Calculated properties

Sb2Te2Se (Cm) by r²SCAN+rVV10 (remark: doubtful: it includes the strain energy of another functional's geometry) => energy of mixing from Sb2Te3 and Sb2Se3 in the R-3m structure 9.661 meV/atom
ordered Sb2Te0.5Se2.5 (Cm) by r²SCAN+rVV10 (remark: doubtful: it includes the strain energy of another functional's geometry) => energy of mixing from Sb2Te3 and Sb2Se3 in the R-3m structure -2.323 meV/atom